rhombohedral Lu6UO12 by HISS → computed lowest direct band-gap energy E_dir 4.558 eV
BaSrTe2 in P4/mmm, tetragonal by PET-OMAD-S (machine-learned potential) → B_0 32 GPa
Eu2BiSb2 in Immm, at 0.5 GPa by N12 → DOS within ~0.2 eV of E_F 1.054 states/eV per atom, spin polarization P close to the Fermi level 64.87 %, highest spin magnetic moment among all atomic sites 6.611 μ_B
C16H22Br6F2Sb2Sn in P-1, triclinic by SevenNet-l3i5+D3(BJ) (machine-learned potential) → arithmetic mean of the Voigt and Reuss shear moduli 4.12 GPa, E_Hill 10.96 GPa, Voigt-Reuss-Hill Poisson ratio ν_VRH 0.329
CoGaGe in P4/nmm, tetragonal by LDA (remark: doubtful; without LO-TO splitting) → highest phonon wavenumber at q = 0 (without LO–TO splitting) 290 1/cm
delafossite CuInO2 in R-3m, +3% shear strain between [1-100] and [11-20] by r2SCAN+D3(BJ)+SOC (remark: doubtful) → hole effective mass (harmonic mean over directions) 2.627 m₀
Ba2Mg2AsSbF2 in P4mm, tetragonal by r²SCAN → V/N 24.9 Å^3/atom
MgHgSe2 in I-42d, tetragonal by PET-OMAD-S (machine-learned potential) → formation enthalpy -0.70 eV per atom